Calculated properties

m-ZrO₂, manganese-on-zirconium substitution (MnZr), charge +1, spin 2, about C1 symmetry, nucleus: Mn with 6 O at 1.83 to 2.05 Å, part of the defect and with the most spin by DD-PBE0 on HSE06 geometries (remark: transition-metal guests' couplings missed their lab check; the orbital term is left out, and may be large) -> ⁵⁵Mn isotropic hyperfine coupling constant -98.5 MHz, ⁵⁵Mn dipolar HFC constant (A∥ − A_iso)/2 6.06 MHz
rutile SnO₂ (P4₂/mnm, no. 136), manganese-on-tin substitution (MnSn), charge +1, spin 2, about C2v symmetry, nucleus: Mn with 6 O at 1.85 to 2.05 Å, part of the defect and with the most spin by PBEsol on HSE06 geometries (remark: transition-metal guests' couplings missed their lab check; the orbital term is left out, and may be large) -> ⁵⁵Mn isotropic hyperfine coupling constant -91.8 MHz, ⁵⁵Mn dipolar HFC constant (A∥ − A_iso)/2 3.89 MHz
3C-SiC, manganese-on-silicon substitution (MnSi), 3C polytype, charge -2, spin 5/2, about Td symmetry, nucleus: Mn with 4 C at 2.06 Å, part of the defect and with the most spin by HSE06 (remark: transition-metal guests' couplings missed their lab check; the orbital term is left out, and may be large) -> ⁵⁵Mn isotropic hyperfine coupling constant -73.8 MHz, ⁵⁵Mn dipolar HFC constant (A∥ − A_iso)/2 0.00 MHz
hafnon (HfSiO₄), manganese-on-hafnium substitution (MnHf), charge +1, spin 2, about Cs symmetry, nucleus: Mn with 6 O at 1.89 to 2.10 Å, part of the defect and with the most spin by HSE06 (remark: transition-metal guests' couplings missed their lab check; the ground state is unsure; the orbital term is left out, and may be large) -> ⁵⁵Mn isotropic hyperfine coupling constant -105 MHz, ⁵⁵Mn dipolar HFC constant (A∥ − A_iso)/2 4.15 MHz
wurtzite GaN, manganese–vacancy complex (MnGa–VN), charge +3, spin 2, about Cs symmetry, nucleus: Mn with 3 N at 1.88 to 1.91 Å, part of the defect and with the most spin by HSE06 (remark: transition-metal guests' couplings missed their lab check; the orbital term is left out, and may be large) -> ⁵⁵Mn isotropic hyperfine coupling constant 62.8 MHz, ⁵⁵Mn dipolar HFC constant (A∥ − A_iso)/2 18.4 MHz
hexagonal La₂O₃ (P3̄m1, no. 164), manganese-on-lanthanum substitution (MnLa), charge 0, spin 2, about C1 symmetry, nucleus: Mn with 4 O at 1.89 to 1.93 Å, part of the defect and with the most spin by DD-PBE0 on HSE06 geometries (remark: transition-metal guests' couplings missed their lab check; the orbital term is left out, and may be large) -> ⁵⁵Mn isotropic hyperfine coupling constant 3.69 MHz, ⁵⁵Mn dipolar HFC constant (A∥ − A_iso)/2 24.1 MHz
alpha-Al2O3 (R-3c), Mn on Al's site, charge -1, spin 5/2, about C3 symmetry, nucleus: Mn with 6 O at 1.99 to 2.21 Å, part of the defect and with the most spin by PBEsol on HSE06 geometries (remark: transition-metal guests' couplings missed their lab check; the orbital term is left out, and may be large) -> ⁵⁵Mn isotropic hyperfine coupling constant -122 MHz, ⁵⁵Mn dipolar HFC constant (A∥ − A_iso)/2 -0.99 MHz